According to MACE-MPA-0 (machine-learned potential), Sc₂Ni₃MnGe₄ in #115 has a formation energy per atom of -0.53 eV atom⁻¹.
According to SevenNet-0 (machine-learned potential), ZnAgSb in #186 (remark: doubtful: it relaxed to a cell whose proportions differ from the given one's by over 8%) has a formation energy per atom of 0.04 eV atom⁻¹.
According to r2SCAN, Ni₆AgAu in #123 (moments aligned ferromagnetically) has a formation energy per atom of 0.17 eV atom⁻¹.
According to HSE06, Ge₆Se₅ in #12 (remark: doubtful: it includes the strain energy of another functional's geometry) has a formation energy per atom of 0.05 eV atom⁻¹.
According to PBEsol, In₃Al₂N₂Sb₃ in #160 has a formation energy per atom of 0.12 eV atom⁻¹.
According to LDA, HfPd2O6 in P-31m has a formation energy per atom of -1.77 eV atom⁻¹.
At the MS2 level, InSb₄S₇ in #164 (remark: doubtful: it includes the strain energy of another functional's geometry) shows a formation energy per atom of -0.22 eV atom⁻¹.
At the MACE-MPA-0 (machine-learned potential) level, CsHfI₃ in #194 shows a formation energy per atom of -1.09 eV atom⁻¹.
According to LDA, Sc₃TiSn₂N₂ in #156 (remark: doubtful: it includes the strain energy of another functional's geometry) has a formation energy per atom of -1.52 eV atom⁻¹.
At the r2SCAN+rVV10 level, NCl in #225 shows a formation energy per atom of 2.40 eV atom⁻¹.
According to HSE06, CoPtNi₂Al₄ in #107 has a formation energy per atom of -0.72 eV atom⁻¹.
At the PBEsol level, FeRhAg in #129 (remark: not the ground state) shows a formation energy per atom of 0.15 eV atom⁻¹.
According to r2SCAN, BeCd₂SSe₂ in #44 has a formation energy per atom of -0.77 eV atom⁻¹.
According to r2SCAN, ScNi₃Si₂ in #191 has a formation energy per atom of -0.71 eV atom⁻¹.
At the TM level, KHCl₂ in #11 (remark: doubtful: it includes the strain energy of another functional's geometry) shows a formation energy per atom of -1.30 eV atom⁻¹.
At the HSE06 level, W₂MoRh in #166 (remark: doubtful: it includes the strain energy of another functional's geometry) shows a formation energy per atom of 0.30 eV atom⁻¹.
According to PBEsol, RbKNaP in #186 has a formation energy per atom of -0.26 eV atom⁻¹.
According to rev-vdW-DF2, Hf3PtS6Se2 in C2/m has a formation energy per atom of -1.27 eV atom⁻¹.
At the rev-vdW-DF2 level, Zr₂TiS₂Se₄ in #164 shows a formation energy per atom of -1.36 eV atom⁻¹.
According to HSE06, Hg₃Zn₅S₆Te₂ in #156 has a formation energy per atom of -0.57 eV atom⁻¹.
At the PET-OMAD-S (machine-learned potential) level, HgZnS₂ in #160 shows a formation energy per atom of -0.47 eV atom⁻¹.
At the r2SCAN level, ZrCr6Ge6 in P6/mmm shows a formation energy per atom of -0.06 eV atom⁻¹.
According to PET-MAD-S 1.6 (machine-learned potential), BaAuAlH6 in F-43m has a formation energy per atom of -0.15 eV atom⁻¹.
According to r2SCAN, Sc2Se3 in R-3 has a formation energy per atom of -1.96 eV atom⁻¹.